Simulation summary

When LaScAl2O6 (space group Imm2) is calculated with WC, the ΔHf is -3.41 eV/atom. When Cr₄CN₃ (space group Pm-3m, #221) is calculated with PBE (remark: not the ground state; doubtful), the ΔHf is -0.44 eV/atom. We ran PBEsol on Ba3ZrTi2O9 (space group P4/mmm) and found that its ΔHf is -3.30 eV/atom. When GeSn2N4 (space group R3m) is calculated with rev-vdW-DF2, the ΔHf is 0.19 eV/atom. We ran PBE on Ni₂OS (space group R-3m, #166) and found that its ΔHf is -0.36 eV/atom. When PbPtH₆ (space group R-3m, #166) is calculated with PBE, the ΔHf is 0.10 eV/atom. When PtNiCuAl3 (space group P3m1) is calculated with MACE-MPA-0 (machine-learned potential), the ΔHf is -0.62 eV/atom. When SrYZnTaO6 (space group F-43m) is calculated with PBE, the ΔHf is -2.60 eV/atom.